According to HSE06, a nitrogen dangling bond with two Ga neighbours and one Al neighbour plus an added H atom, near the interface of Si3N4 grown on the polar faces of Al0.25Ga0.75N (N-face Al0.25Ga0.75N(000-1)/Si3N4, interface no. 2, 1.1 Å on the Al0.25Ga0.75N side) (remark: one site in one model; shallow levels aren't counted; a lower structure may be missing) has a sole stable charge state within the Al0.25Ga0.75N band gap of 0.00 e.